Computed values

MgAg₂GeS₄ (No. 82) by PBEsol (remark: doubtful) → ε∞ (isotropic average) 6.988, direction-averaged n(0) 2.643
CdHg2S2Se (R3m) by PET-OMAD-S (machine-learned potential) → shear modulus (VRH average) 13.65 GPa, Young's modulus (Voigt–Reuss–Hill average) 37.83 GPa, second-order elastic constant C11 76.48 GPa, second-order elastic constant C12 48.98 GPa, second-order elastic constant C13 40.25 GPa, second-order elastic constant C33 84.97 GPa
Sr4Te3S (Pm-3m) by PBEsol → bulk modulus 38 GPa
Hf6PtAl2 (P-62m), -2% biaxial strain in the (11-20) plane by SevenNet-0 (machine-learned potential) → lowest Γ-point phonon frequency excluding acoustic modes (imaginary reported as negative) 49.08 cm⁻¹